{"compound": "Ni3Cu3Sn2", "space_group": "Pm", "system": "+4.5% shear strain between [010] and [001]", "method": "r²SCAN", "DOS near EF (about ±0.2 eV) [states/eV per atom]": 0.460, "energy relative to the unstrained structure [meV per atom]": 4.813, "shear stress [GPa]": 2.617}
{"compound": "ordered Co2Hf0.5Zr0.5Si2", "space_group": "C2/m", "system": "ε_biax = +1% in the (010) plane", "method": "r²SCAN", "mean atomic volume [Å³ per atom]": 13.3}